Calculated properties

IrSiTe(001) (Pbca) by r²SCAN (remark: on (001), next to Ir) => energy of H2's fragments side by side in r2SCAN -0.51 eV
Rh2Ru2Y5(001) (I4/mmm) by r²SCAN (remark: on (001), next to Ru and Y) => energy of H2's fragments side by side in r2SCAN -1.30 eV